At the PET-OMAD-S (machine-learned potential) level, CuV3 in Pm-3m, no. 221 shows a bulk modulus of 183 GPa.
According to PBEsol, Hf6GeAs2 in P-62m, no. 189 (P-62m-ordered, unlike-pair fraction 42%) has a density of states within about 0.4 eV of the Fermi level of 0.495 states/eV per atom and an energy relative to the P-62m order with 50% unlike pairs of 0.048 meV/atom.
At the HSE06 level, NiWSb2 in P63/mmc shows a lowest optical phonon at the zone centre (negative if imaginary) of 73.43 cm⁻¹.
According to mBEEF, Al2In2PSb3 in R3m, no. 160 (in the unit cell of In2Ga2PSb3) (remark: doubtful: the gap is so narrow that the bands may be crossed or inverted) has a computed band gap of 0.0 eV.
According to HSE12, Ni3Tl2Se4 in Fmmm, no. 69 has a computed band gap of 1.2 eV.
According to HSE12s, NiTiSc in Pnma, no. 62 has a volume of 17 Å³ per atom.
At the vdW-DF2 level, HfTa2Te6 in C2/m (at 1 GPa) shows a density of states within about 0.2 eV of the Fermi level of 0.579 states/eV per atom.
According to PET-OMat-S (machine-learned potential), NiMn2S4 in C2/m (remark: not the ground state) has a lowest optical phonon at the zone centre (negative if imaginary) of 116.2 cm⁻¹.